Computed values

crystal	symmetry	case	method	remark	result
TaSi2(10-12) slab with one Nb atom substituted at the Ta site 0.8 Å below its Si-terminated surface	-	-	RPBE on rescaled rev-vdW-DF2 geometries	the same calculation in rev-vdW-DF2 missed its lab check on pure metals	substitution energy of Nb for Ta relative to bulk Nb and bulk Ta -0.29 eV; E_seg (vs. equivalent site 4.2 Å deep, negative when this site is preferred) -0.06 eV
α-quartz SiO2(0001) with 9.7 geminal silanols per nm², after 9.7 exchanges per nm² of OH for F	-	one impact of a neutral 25 eV Ar atom, incident along the normal, aimed at a point 0.1 Å from the highest Si atom, on a line that passes 0.91 Å from F 1.3 Å above the top and 0.10 Å from Si at the top, slab at 0 K, depths below the host's highest atom, negative above it	r2SCAN molecular dynamics	the total energy wasn't well conserved; one trajectory, not a mean	E_kin of the slab at 1.2 fs 0.00 eV; E_kin of the slab at 7.1 fs 0.00 eV; E_kin of the slab at 13 fs 0.05 eV; E_kin of the slab at 20.4 fs 3.02 eV; E_kin of the slab at 29.8 fs 11.34 eV; E_kin of the slab at 44.2 fs 11.70 eV
thermal ALD of CuAl2 on Al/Cu-terminated θ-CuAl2(101) from Cu(P(CH3)3)(acac), then AlH(CH3)2	-	doses: 10 Pa for 2 s then 100 Pa for 10 s, with 5 s purges, acac: acetylacetonate	a mean-field microkinetic model on optB88-vdW//rev-vdW-DF2 (worse than guessing on published processes)	this model missed its lab check; growth from the precursor alone may be false; the precursor already loosens a ligand as it lands; the model has no sink for the precursor's carbon, so any that stays limits growth; saturation is unsure, as dense layers rebuild the surface; the cycles deposit an excess of the co-reactant's metal, off the film's composition, with solid Al2O3 favoured; the co-reactant alone keeps depositing its own metal	net per-cycle Al growth at 400 °C 760000 atoms/nm²; net per-cycle Cu growth at 400 °C 0.58 atoms/nm²
gas-phase reaction of Nb(N(CH3)2)5 with CH3OH to form Nb(N(CH3)2)4(CH3O) and HN(CH3)2	-	-	transition-state theory with Eckart tunneling on PBE0-D3(BJ)//ωB97X-D3(BJ)	the same calculation in ωB97M-V missed its lab check on rates; overstated, as the saddle lies below the reactants	common logarithm of the high-pressure limiting rate coefficient in cm³ molecule⁻¹ s⁻¹ at 100 °C -15.4; common logarithm of the high-pressure limiting rate coefficient in cm³ molecule⁻¹ s⁻¹ at 200 °C -15.4; common logarithm of the high-pressure limiting rate coefficient in cm³ molecule⁻¹ s⁻¹ at 300 °C -15.4; common logarithm of the high-pressure limiting rate coefficient in cm³ molecule⁻¹ s⁻¹ at 400 °C -15.3
wurtzite GaN	-	cadmium–indium complex (Cd_Ga–In_Ga), charge +1, spin 1, about C1 symmetry, nucleus: N with 3 Ga at 1.94 to 1.96 Å and 1 Cd at 2.19 Å, with the most spin	r2SCAN on HSE06 geometries	-	e²Qq/h (¹⁴N) 1.16 MHz; spin density integrated over the atom's Voronoi cell 0.297 electrons
bare (110) surface of GaSb	-	etch step *SbH2 + *SbH → *Sb + SbH3(g) (SbH3 forming from SbH2 and a neighbouring SbH; once the site has reacted with 3 HCl), lateral cell size: 1.58 nm²	rev-vdW-DF2//r2SCAN+rVV10	not checked against measurements; a better way to the gas may need less; includes a rearrangement after desorption; other bonds change too	E_des of the gaseous product 0.45 eV
amorphous Al2O3 on amorphous In3GaZn2O8	-	Al atom (bonded to 3 O at 1.72 to 1.80 Å and 1 Al at 2.75 Å; 1.6 Å from the defect's centre; 0.4 Å into the amorphous Al2O3 from the interface) at an O vacancy (charge 0; 1.2 Å into the amorphous Al2O3 from the interface) in a stack	HSE06 ΔSCF	atoms' shifts narrowly missed their lab check; one small model of the interface; the frozen core made Al's shifts 12% off in test molecules	Al 2p core-level shift (CLS) referenced to the same atom in the defect-free cell -0.52 eV
aqueous-phase Si–Br bond breaking by F⁻ attack on a SiH2(SiH3)–Br cluster representing silicon after halogen etching	-	3 additional explicit H₂O, etchant at 1 mol L⁻¹, associative reaction path	PBE0-D3(BJ)/SMD//B3LYP-D4	this method missed its lab check; no saddle was found, so a constrained structure stands in for it	Gibbs free energy of TS2 (Si–Br bond cleavage) relative to the separated reactants at 25 °C -23.8 kJ/mol
heavily Zn-doped InAlP2 (P-4m2) with 3.12% substitution on the Al sublattice (3.4×10²⁰ cm⁻³)	-	atomically ordered alloy, neutral dopants on a regular lattice, r2SCAN cell of the dopant-free crystal, SOC off	DFT-r2SCAN	the same calculation in HSE06 missed its lab check	theoretical dopant-induced band-gap change ΔE_g between host-derived band edges -0.024 eV
cation-codoped polar orthorhombic ZrO2 containing Y (6.25% of cation sites) and Mo (3.12% of cation sites)	-	σ = 0, single SQS configuration, Zr29Y2MoO64	DFT (LDA)	not checked against measurements	a lattice parameter 5.221 Å; b-axis lattice constant 5.028 Å; lattice constant c 5.043 Å
β-Si3N4(0001) covered with NH2 (6.0 nm⁻²) and NH (6.0 nm⁻²)	-	band of the antisymmetric N-H stretch of NH2 bonded to Hf and Si (one mode per cell) at the reacting site after the step N-Hf(NH2)(NMe2)2* + NH3 → N-Hf(NH2)2(NMe2)* + HNMe2 (earlier: Hf(NMe2)4 binds at N-H and loses NMe2 as HNMe2, then NH3 replaces the grafted group's NMe2 with NH2, releasing HNMe2), slab model with a cell area of 1.5 nm²	rev-vdW-DF2	not checked against measurements; the product may have lower forms	out-of-plane IR intensity per cell 0.1 km/mol
amorphous In-Ga mixed oxide with a molar In-to-Ga ratio of 1:2	-	O atom (bonded to 3 In and 1 Ga; to 2 In and 1 Ga without the defect; 2.89 Å from the defect) at interstitial H (charge -1; as a hydroxyl; nearest metals In at 2.5 Å, In at 2.5 Å, Ga at 2.5 Å, Ga at 2.6 Å and In at 2.6 Å)	HSE06 on r2SCAN geometries	such values missed their lab check; a learned potential made the glass; metals trap two of the electrons, and in HSE06 such forms are almost never as stable as charge +1	¹⁷O quadrupolar coupling constant C_Q 3.05 MHz
H interstitial at Si3N4/polar Al0.25Ga0.75N interfaces	-	N-face Al0.25Ga0.75N(000-1)/a-Si3N4 interface 2, 5.7 Å inside the Si3N4, first shell of 1 N for defect charge +1 and 1 Si for -1	TASK	one site in one model; one charge is only metastable; its rebonding leaves an atom further out short of a bond; the H stays a proton, with its electrons on the stack's own atoms; the same calculation in HSE06 missed its lab check	defect transition level (+1/0) above E_V of Al0.25Ga0.75N 4.28 eV
a C dangling bond (backed by three Si) near the interface of nitrided SiO2 on the polar faces of 4H-SiC	-	0.9 Å into the 4H-SiC from interface 2, the C face, (000-1), of 4H-SiC against nitrided SiO2, total charge 0, reaction: C-H + H′2 → C-H′ + HH′	DFT-r2SCAN	one path at one site in one model; the same calculation in HSE06 missed its lab check	activation energy of the forward reaction 2.48 eV; reverse reaction barrier 2.48 eV; reaction energy ΔE_r (E_FS − E_IS) 0.00 eV
(Li, Si) co-doped layered hexagonal GaN with 2.08% Li and 4.17% Si on the cation sites, layers held flat	-	σ = 0, single SQS configuration, Ga45Si2LiN48	HSE06 on r2SCAN+rVV10 geometries	this method missed its lab check	theoretical band gap (counting any defect levels) 2.71 eV
orthorhombic SiTi	Pnma	bromine interstitial, most stable configuration, Br chemical potential from HBr (reactant) and H2 (product)	PBEsol on rescaled r2SCAN geometries	not checked against measurements; the lowest interstitial has a host atom off its site, which may take a high barrier to reach; in the undisturbed crystal it would dissolve less, bind to vacancies more strongly and perhaps move faster; the small cell strains the interstitial, raising its energy	dissolution energy neglecting zero-point vibrations 6.50 eV; zero-point-corrected dissolution energy (zero-point term from r²SCAN) 6.51 eV
amorphous-phase HfF4	-	ligand transfer F* + HBr → Br* + HF, which hands Br to a top Hf atom (originally bonded to 6 F), in-plane supercell area: 1.39 nm2	HSE06-D3(BJ)//r2SCAN+rVV10	not checked against measurements; one site of one small amorphous model	energy of adsorption before the reaction step (negative if bound) -0.47 eV; overall reaction energy, separated reactants to separated products 0.06 eV; energy of the adsorbed products relative to the separated reactants, before desorption -0.37 eV; E_des(product) 0.43 eV
aqueous oxidation of the Si-Si bond of SiH2F-SiH3 (a silicon cluster model) by H2O2 with F⁻	-	stepwise oxidation by 1 molar preassociated etchant with 3 added explicit waters	PBE0-D3(BJ)/SMD//B3LYP-D4	this method missed its lab check; no saddle was found, so a constrained structure stands in for it	G(TS1) − G(separated reactants) for Si–O bond formation with H transfer at 25 °C 39.3 kJ/mol
unpassivated tetragonal W2N(001) slab with the β-Mo2N structure	-	ordered monolayer of the amine C12H27N (R-NH2 → RNH2*, R = dodecyl), molecular coverage 5.46 nm⁻², 1 per periodic cell	BEEF-vdW on rev-vdW-DF2 geometries	not checked against measurements; the uncoated surface has a lower, rebuilt form	reaction energy per molecule relative to the uncoated surface and gas-phase molecules (negative = favorable) -1.51 eV
Pca2₁ ZrO2 with an uncompensated oxygen-vacancy concentration of 1.56% of the O sublattice	-	constrained to polar-phase (111) (ε_biaxial = -2%), own most stable orientation, Zr32O63 per cell	r2SCAN+rVV10	-	mean net Bader charge of Zr 2.65 e; mean net Bader charge of O -1.34 e
polar o-phase (Pca21) ZrO2 (111) layer between two grounded V (111) contacts	-	6 cation planes thick, bcc V strained to fit the film, abrupt single-domain model, polarization counted from cubic fluorite, at the interface that the polarization points away from	r2SCAN+rVV10	not checked against measurements; an electrode reconstructed	interface distance d from the film's terminal cations to the electrode's first atomic layer 2.38 Å; out-of-plane buckling of the electrode's atomic layer adjacent to the film 0.31 Å; Bader charge per unit area of the electrode half nearer the interface 3.27 e/nm²; ⟨q_Bader⟩ of the film's outermost O atoms -1.36 e; largest outward offset of the film's O from its terminal cation layer 1.32 Å
Ru(0001), with a full layer of H in fcc hollows	-	F atom (bonded to C; one of 3 alike) of intact adsorbed CF3, coverage 0.99 per nm²	RPBE ΔSCF on r2SCAN+rVV10 geometries	its lab check passed, but had no case like this; at best metastable, as a reacted form is lower	binding energy of the F 1s photoemission line (zero at the Fermi level, calibrated using one measured line) 685.95 eV
hydroxylated hexagonal (wurtzite) ZnO(10-10) with terminal OH at 3.0, bridging OH at 3.0 and H2O at 3.0 per nm²	-	surface O atom (bonded to H and Zn, and to B of the adsorbate; donating an H bond to O; level with the adsorbate-free surface's top heavy atom) beside the adsorbed product of the step O-H* + BCl3 → O-BCl2* + HCl, surface coverage 0.75 nm⁻²	PBEsol ΔSCF on r2SCAN+rVV10 geometries	its lab check passed, but had no case like this; the product may have lower forms	BE(O 1s) relative to E_vac of the surface prior to adsorption (single-line experimental calibration) 537.72 eV; O 1s core-level shift with respect to the substrate line 2.67 eV
aminated monoclinic HfO2(001) with 3.8 bridging NH2 and 3.8 bridging OH per square nanometre	-	band of the scissor of NH2 bonded to two Hf (3 modes per cell) at the reacting site before the step N-H* + HfCl4 → N-HfCl3* + HCl, slab model with a cell area of 1.1 nm²	r2SCAN+rVV10	not checked against measurements	out-of-plane IR intensity per cell 67 km/mol